Simulation summary

Task: estimate the r2SCAN+rVV10 result for Sc2Ge2Te5 (P-3m1, trigonal).
Answer: crystal density 5.65 g cm⁻³, energy relative to the most stable decomposition products 72 meV per atom and cohesive energy 3.99 eV/atom

Q: What does r²SCAN give for Be4ZrN4 (Cmcm, orthorhombic)?
A: The crystal density is 4.09 g cm⁻³, the energy relative to the most stable decomposition products is 59 meV per atom and the cohesive energy is 5.76 eV/atom.

Task: estimate the r²SCAN result for PbLaRhTiO6 (Pc, monoclinic).
Answer: crystal density 8.05 g cm⁻³ and cohesive energy 5.84 eV/atom

Q: What does r2SCAN+rVV10 give for LiMoIn26P26 (F-43m, cubic)?
A: The crystal density is 4.67 g cm⁻³, the energy relative to the most stable decomposition products is 150 meV per atom and the cohesive energy is 3.34 eV/atom.

Task: estimate the r²SCAN result for Zn23PdO24 (C2/m, monoclinic).
Answer: crystal density 7.01 g cm⁻³, energy relative to the most stable decomposition products 130 meV per atom and cohesive energy 3.67 eV/atom

Q: What does r²SCAN give for GdCuMg14Se16 (Fmm2, orthorhombic)?
A: The crystal density is 4.53 g cm⁻³.

Q: What does r2SCAN+rVV10 give for CuAl3PN5 (P-421m, tetragonal)?
A: The crystal density is 4.08 g cm⁻³, the energy relative to the most stable decomposition products is 14 meV per atom and the cohesive energy is 5.46 eV/atom.

Task: estimate the r²SCAN result for Th2O2S (P-3m1, trigonal).
Answer: crystal density 9.62 g cm⁻³, energy relative to the most stable decomposition products 42 meV per atom, cohesive energy 7.39 eV/atom and D(EF) 0.39 per eV per atom

Q: What does r²SCAN give for SrBe4O5 (C2, monoclinic)?
A: The crystal density is 3.51 g cm⁻³ and the cohesive energy is 6.08 eV/atom.

Q: What does r²SCAN give for ZrTaC (C2/m, monoclinic)?
A: The crystal density is 10.23 g cm⁻³, the energy relative to the most stable decomposition products is 69 meV per atom, the cohesive energy is 7.74 eV/atom and the D(EF) is 0.58 per eV per atom.

Task: estimate the r²SCAN result for Sr3Mg3Sb4 (I-43d).
Answer: crystal density 4.48 g cm⁻³, energy relative to the most stable decomposition products 272 meV per atom and cohesive energy 2.83 eV/atom

Q: What does r2SCAN+rVV10 give for Bi2Se (P-3m1)?
A: The crystal density is 8.60 g cm⁻³, the cohesive energy is 2.82 eV/atom and the D(EF) is 0.098 per eV per atom.

Task: estimate the r²SCAN result for Fe7Co4Ga (P4/mmm, tetragonal).
Answer: crystal density 8.26 g cm⁻³, energy relative to the most stable decomposition products 48 meV per atom, cohesive energy 4.68 eV/atom and D(EF) 0.64 per eV per atom

Task: estimate the r2SCAN+U+rVV10 result for CuReO4 (P-3, trigonal).
Answer: crystal density 5.12 g cm⁻³ and energy relative to the most stable decomposition products 80 meV per atom
In the lab, CuReO4 (phase not stated) shows a density of 5.7 g/cm³.

Task: estimate the r²SCAN result for Li3Co4Al5 (P4/mmm, tetragonal).
Answer: crystal density 4.06 g cm⁻³, energy relative to the most stable decomposition products 30 meV per atom, cohesive energy 3.84 eV/atom and D(EF) 0.34 per eV per atom

Q: What does r²SCAN give for Zn18GaZr20N40 (P1)?
A: The crystal density is 6.14 g cm⁻³, the cohesive energy is 5.34 eV/atom and the D(EF) is 0.142 per eV per atom.

Task: estimate the r2SCAN+U+rVV10 result for CsNi2SiO3(AsO4) (R-3, rhombohedral).
Answer: crystal density 5.02 g cm⁻³ and energy relative to the most stable decomposition products 73 meV per atom

Task: estimate the r²SCAN result for Co16Si15As (R3, rhombohedral) (treated as non-magnetic).
Answer: crystal density 7.03 g cm⁻³, cohesive energy 5.07 eV/atom and D(EF) 0.162 per eV per atom

Task: estimate the r2SCAN+rVV10 result for CsSc17Hf8Se28S14 (C2/m).
Answer: crystal density 4.65 g cm⁻³, energy relative to the most stable decomposition products 36 meV per atom and cohesive energy 5.47 eV/atom

Task: estimate the r²SCAN result for TmCo4Sn6 (I-42m, tetragonal).
Answer: crystal density 9.04 g cm⁻³, energy relative to the most stable decomposition products 42 meV per atom and D(EF) 0.44 per eV per atom

Task: estimate the r²SCAN result for Mn2CoGe (Imm2, orthorhombic).
Answer: crystal density 7.63 g cm⁻³, energy relative to the most stable decomposition products 92 meV per atom, cohesive energy 3.89 eV/atom and D(EF) 0.56 per eV per atom

Q: What does r2SCAN+rVV10 give for Ac3SbAsN (P21/c)?
A: The crystal density is 7.76 g cm⁻³, the energy relative to the most stable decomposition products is 70 meV per atom and the cohesive energy is 5.21 eV/atom.

Task: estimate the r2SCAN+rVV10 result for Cs6PdI4 (R-3c, rhombohedral).
Answer: crystal density 4.11 g cm⁻³, energy relative to the most stable decomposition products 65 meV per atom and cohesive energy 2.61 eV/atom

Task: estimate the r²SCAN result for SrLaSiO3N (Pnma, orthorhombic).
Answer: crystal density 5.35 g cm⁻³, energy relative to the most stable decomposition products 24 meV per atom and cohesive energy 6.29 eV/atom